First-principles data

C3H5N7O5 (P21) by r2SCAN+rVV10 -> mean Bader basin volume V_Bader of C 6.7 Å³, mean Bader basin volume V_Bader of H 3.0 Å³, mean Bader basin volume V_Bader of O 15.3 Å³, mean Bader basin volume V_Bader of N 11.0 Å³
ErNi2B2 (C2/c) by r2SCAN -> mean Bader basin volume V_Bader of Er 14.5 Å³, mean Bader basin volume V_Bader of Ni 12.8 Å³, mean Bader basin volume V_Bader of B 9.4 Å³
La12Ni6Ga (Im-3) by r2SCAN -> mean Bader basin volume V_Bader of La 28.5 Å³, mean Bader basin volume V_Bader of Ni 22.6 Å³, mean Bader basin volume V_Bader of Ga 40.9 Å³
WNi3Pd2 (Cmmm) by r2SCAN -> mean Bader basin volume V_Bader of W 13.4 Å³, mean Bader basin volume V_Bader of Ni 11.0 Å³, mean Bader basin volume V_Bader of Pd 15.1 Å³
CaLa2MoO6 (P21/c) by r2SCAN+U -> mean Bader basin volume V_Bader of Ca 10.8 Å³, mean Bader basin volume V_Bader of La 18.5 Å³, mean Bader basin volume V_Bader of Mo 10.4 Å³, mean Bader basin volume V_Bader of O 13.7 Å³
MnFeRuSi (F-43m) by r2SCAN -> mean Bader basin volume V_Bader of Mn 9.5 Å³, mean Bader basin volume V_Bader of Fe 11.0 Å³, mean Bader basin volume V_Bader of Ru 15.9 Å³, mean Bader basin volume V_Bader of Si 11.5 Å³
PbLa3VO8 (Cmcm) by r2SCAN -> mean Bader basin volume V_Bader of Pb 22.5 Å³, mean Bader basin volume V_Bader of La 19.0 Å³, mean Bader basin volume V_Bader of V 7.4 Å³, mean Bader basin volume V_Bader of O 15.3 Å³
La2CuAg2 (Amm2) by r2SCAN -> mean Bader basin volume V_Bader of La 24.2 Å³, mean Bader basin volume V_Bader of Cu 20.2 Å³, mean Bader basin volume V_Bader of Ag 27.3 Å³
rutile manganese(IV) oxide by r2SCAN+U -> mean Bader basin volume V_Bader of Mn 6.5 Å³, mean Bader basin volume V_Bader of O 10.6 Å³
Sc13Os3Br16 (Pnnm) by r2SCAN+rVV10 -> mean Bader basin volume V_Bader of Sc 11.8 Å³, mean Bader basin volume V_Bader of Os 31.6 Å³, mean Bader basin volume V_Bader of Br 37.9 Å³
VCo2Al3 (P4/mmm) by r2SCAN -> mean Bader basin volume V_Bader of V 14.3 Å³, mean Bader basin volume V_Bader of Co 18.7 Å³, mean Bader basin volume V_Bader of Al 7.8 Å³
K2Zn(H2P2O7)2·2H2O (P-1) by r2SCAN -> mean Bader basin volume V_Bader of K 20.7 Å³, mean Bader basin volume V_Bader of Zn 8.7 Å³, mean Bader basin volume V_Bader of H 1.5 Å³, mean Bader basin volume V_Bader of P 2.9 Å³, mean Bader basin volume V_Bader of O 17.1 Å³
Ca3Ir (Pnma) by r2SCAN -> mean Bader basin volume V_Bader of Ca 18.7 Å³, mean Bader basin volume V_Bader of Ir 58.9 Å³
Ca2CoIr3Ga4 (P-4m2) by r2SCAN -> mean Bader basin volume V_Bader of Ca 13.3 Å³, mean Bader basin volume V_Bader of Co 15.4 Å³, mean Bader basin volume V_Bader of Ir 26.2 Å³, mean Bader basin volume V_Bader of Ga 14.7 Å³
Ca4IrIn (C2/c) by r2SCAN -> mean Bader basin volume V_Bader of Ca 17.8 Å³, mean Bader basin volume V_Bader of Ir 38.1 Å³, mean Bader basin volume V_Bader of In 67.6 Å³
Sr2CuO2IBr (I4mm) by r2SCAN+U+rVV10 -> mean Bader basin volume V_Bader of Sr 17.0 Å³, mean Bader basin volume V_Bader of Cu 10.5 Å³, mean Bader basin volume V_Bader of O 12.8 Å³, mean Bader basin volume V_Bader of I 43.5 Å³, mean Bader basin volume V_Bader of Br 34.8 Å³
C14H15ClCuN2O7 (P-1) by r2SCAN+rVV10 -> mean Bader basin volume V_Bader of N 11.9 Å³, mean Bader basin volume V_Bader of H 4.6 Å³, mean Bader basin volume V_Bader of Cu 10.8 Å³, mean Bader basin volume V_Bader of C 8.8 Å³, mean Bader basin volume V_Bader of O 16.4 Å³, mean Bader basin volume V_Bader of Cl 29.8 Å³
SrCaMn(PO4)2 (P-1) by r2SCAN+U -> mean Bader basin volume V_Bader of Sr 17.4 Å³, mean Bader basin volume V_Bader of Ca 11.8 Å³, mean Bader basin volume V_Bader of Mn 10.5 Å³, mean Bader basin volume V_Bader of P 2.8 Å³, mean Bader basin volume V_Bader of O 15.3 Å³
LaNi2Sn2 (I4/mmm) by r2SCAN -> mean Bader basin volume V_Bader of La 23.1 Å³, mean Bader basin volume V_Bader of Ni 16.4 Å³, mean Bader basin volume V_Bader of Sn 24.0 Å³
Ag2WSe4 (I-42m) by r2SCAN+rVV10 -> mean Bader basin volume V_Bader of Ag 22.1 Å³, mean Bader basin volume V_Bader of W 16.1 Å³, mean Bader basin volume V_Bader of Se 31.5 Å³
Li3Ho2BiSe6 (C2/m) by r2SCAN -> mean Bader basin volume V_Bader of Li 4.1 Å³, mean Bader basin volume V_Bader of Ho 15.9 Å³, mean Bader basin volume V_Bader of Bi 22.5 Å³, mean Bader basin volume V_Bader of Se 35.6 Å³
Y2MgAg2 (P4/mbm) by r2SCAN -> mean Bader basin volume V_Bader of Y 17.9 Å³, mean Bader basin volume V_Bader of Mg 14.6 Å³, mean Bader basin volume V_Bader of Ag 35.6 Å³
ScCu2Zn9 (P6/mmm) by r2SCAN -> mean Bader basin volume V_Bader of Sc 12.2 Å³, mean Bader basin volume V_Bader of Cu 13.4 Å³, mean Bader basin volume V_Bader of Zn 14.8 Å³
Y4RuIn3 (P4/mmm) by r2SCAN -> mean Bader basin volume V_Bader of Y 17.3 Å³, mean Bader basin volume V_Bader of Ru 28.6 Å³, mean Bader basin volume V_Bader of In 33.3 Å³
VMoO2 (Pc) by r2SCAN+U -> mean Bader basin volume V_Bader of V 8.0 Å³, mean Bader basin volume V_Bader of Mo 19.3 Å³, mean Bader basin volume V_Bader of O 11.5 Å³
MnFe6Al5 (Cmmm) by r2SCAN -> mean Bader basin volume V_Bader of Mn 11.8 Å³, mean Bader basin volume V_Bader of Fe 16.8 Å³, mean Bader basin volume V_Bader of Al 7.7 Å³
CaLaPt2P2 (P-3m1) by r2SCAN -> mean Bader basin volume V_Bader of Ca 13.1 Å³, mean Bader basin volume V_Bader of La 20.2 Å³, mean Bader basin volume V_Bader of Pt 24.4 Å³, mean Bader basin volume V_Bader of P 20.5 Å³
Hf4CAs2N (P-3m1) by r2SCAN -> mean Bader basin volume V_Bader of Hf 12.7 Å³, mean Bader basin volume V_Bader of C 14.9 Å³, mean Bader basin volume V_Bader of As 22.9 Å³, mean Bader basin volume V_Bader of N 13.1 Å³
SrNi6As2 (P4/mmm) by r2SCAN -> mean Bader basin volume V_Bader of Sr 18.6 Å³, mean Bader basin volume V_Bader of Ni 11.9 Å³, mean Bader basin volume V_Bader of As 22.1 Å³
La2MgCu3Zn4 (P-4m2) by r2SCAN -> mean Bader basin volume V_Bader of La 23.0 Å³, mean Bader basin volume V_Bader of Mg 7.3 Å³, mean Bader basin volume V_Bader of Cu 19.3 Å³, mean Bader basin volume V_Bader of Zn 20.1 Å³
ordered PbSe0.2S0.8 (I4/mmm) by r2SCAN+rVV10 -> mean Bader basin volume V_Bader of Pb 24.6 Å³, mean Bader basin volume V_Bader of Se 30.6 Å³, mean Bader basin volume V_Bader of S 28.5 Å³
Ag2OF (Imma) by r2SCAN -> mean Bader basin volume V_Bader of Ag 16.2 Å³, mean Bader basin volume V_Bader of O 11.8 Å³, mean Bader basin volume V_Bader of F 11.6 Å³